Calculated properties

| formula | space group | functional | plasma energy [eV] | RMS Fermi velocity [×10⁵ m/s] | ρλ [×10⁻¹⁶ Ω m²] | lowest Drude plasma frequency [eV] | highest plasma frequency ωp in any direction [eV] | resistivity scaling figure of merit ρλ for the best axis [×10⁻¹⁶ Ω m²] |
|---|---|---|---|---|---|---|---|---|
| Ga4 Sr1 Zn6 | P-6m2 | r2SCAN | 5.14 | 8.81 | 17.4 | 4.93 | 5.56 | 14.3 |